HSE run on an O vacancy near the interface of amorphous Al2O3 on amorphous InGa3Zn2O8, 0.3 Å into the amorphous InGa3Zn2O8 from interface 1, total charge 0, reaction: the O vacancy + H2 → 2 H on its cations (remark: one path at one site in one model; the products have a lower arrangement; not checked against measurements) finished: reverse activation energy = 0.79 eV, reaction energy (negative = exothermic) = 0.61 eV
HSE06-D3(BJ)//r2SCAN+rVV10 run on bare (001) surface of monoclinic WO3, ligand transfer O* + SOCl2 → O-SOCl* + Cl*, which hands Cl to a top W atom (originally bonded to 5 O), cell area 1.08 nm² (remark: not checked against measurements; other bonds change too) finished: reverse activation energy = 0.46 eV
RPBE run on Ga3≡N• dangling bond near the Si3N4/polar Al0.25Ga0.75N interfaces, 0.9 Å into the Al0.25Ga0.75N from interface 2, the N face, (000-1), of Al0.25Ga0.75N against Si3N4, total charge 0, reaction: N• + H2 → N-H + H (remark: one path at one site in one model; the released atom ends up bonded, not free; no saddle lies above both ends; not checked against measurements) finished: reverse activation energy = 1.03 eV
r2SCAN+rVV10 run on Si(001)-(2×1):H surface with SB steps of the nonrebonded type, bare only at the reaction site, reaction SiH3* + H* → SiH2* + H2(g) (elimination from an adsorbed fragment; the group's H leaves with the other site's H) at two neighbouring atoms of a step's edge (Si-SiH3 and Si-H), surface supercell of 4.73 nm² (remark: not checked against measurements; other bonds change too; the path's product lies well above the lowest) finished: reverse activation energy from the adsorbed products = 0.39 eV
RPBE//r2SCAN+rVV10 run on clean β-Ga2O3(010), ligand transfer O* + SiF4 → O-SiF3* + F*, which hands F to a top Ga atom (originally bonded to 3 O), cell area 1.37 nm² (remark: not checked against measurements; a higher saddle may lie on the way; the saddle covers only a later part of the step; the saddle covers only part of the step; the surface is metastable, as it has a lower form) finished: reverse activation energy = 0.42 eV
rev-vdW-DF2//r2SCAN+rVV10 run on c(4×4)β reconstruction of clean GaAs(001), reaction PH2C(CH3)3(g) → PHC(CH3)3* + H* (dissociative adsorption) at the two atoms of one dimer (bare As and bare As), the block's central dimer, A_cell = 1.28 nm² (remark: r2SCAN+rVV10 missed its lab check on barriers; other bonds change too) finished: reverse activation energy = 0.49 eV
HISS run on O vacancy near the amorphous HfO2/amorphous SiO2 interface, 1.5 Å into the amorphous SiO2 from interface 1, total charge +2, reaction: H in the O vacancy + H on a nearby anion → the vacancy + H2 (remark: one path at one site in one model; more than one step, with one saddle converged; not checked against measurements) finished: reverse activation energy = 1.40 eV
RPBE//r2SCAN+rVV10 run on (010) YF3 surface, ligand transfer F* + SiCl2(CH3)2 → Cl* + SiFCl(CH3)2, which hands Cl to a top Y atom (originally bonded to 8 F), cell area 1.66 nm² (remark: r2SCAN+rVV10 missed its lab check on barriers; a higher saddle may lie on the way; the saddle covers only a later part of the step; the saddle covers only part of the step) finished: reverse activation energy from the adsorbed products = 0.89 eV